Computed values

According to r2SCAN meta-GGA, CaPtSb (calcium platinum antimonide) (#62) has an average net Bader charge per Ca atom of 1.41 e, an average net Bader charge per Pt atom of -1.32 e and an average net Bader charge per Sb atom of -0.09 e.
At the r2SCAN meta-GGA level, SrGeS2 (#12) shows a band gap Eg neglecting spin-orbit coupling (r2SCAN) of 0.43 eV.
According to r2SCAN+rVV10, Ba2HTeF (#119) has a cell volume per atom of 26.3 Å^3/atom.
At the r2SCAN meta-GGA level, NiSiAsP2 (Cm) shows a C_abs/V of a small sphere in water (400–700 nm) of 10 μm²/μm³ and a C_abs/V of a small sphere in water (700–1350 nm) of 6.8 μm²/μm³.